formula  symmetry  system  theory  remark  result
Al<sub>5</sub>As<sub>2</sub>Sb<sub>3</sub>  R3m, no. 160  neutral Va<sub>Al</sub> (site 5 of 5), 40 atoms/cell  HSE  doubtful: the moment doesn't fit the electron count, so bands are partly filled on this k-mesh  calculated widest gap near the Fermi level 0.401 eV; calculated gap between filled and empty levels 0.000 eV; net spin moment of the cell 1.5 μB; largest spin moment on one atom 0.334 μB
Ti<sub>3</sub>Mo<sub>2</sub>Pt (110)  P4/mmm, no. 123  slab thickness = 4.4 Å  r²SCAN  -  surface energy 2.3 J/m2
SnPtS<sub>3</sub>Se  Cm, no. 8  As<sub>Se</sub> (next to 3 Sn), 1 out of 6  r2SCAN+D3(BJ)  -  lattice constant a 13.14 Å; lattice constant b 3.629 Å; lattice constant c 12.59 Å; mean distance from the doped site to its 3 nearest neighbours 2.691 Å; change in volume per atom -0.692 %
Zr<sub>12</sub>AlIn<sub>5</sub>N<sub>6</sub>  P-62m, no. 189  -  PET-OMat-S (machine-learned potential)  -  transverse speed of sound in a polycrystal 3.093 km/s; elastic Debye temperature 394.7 K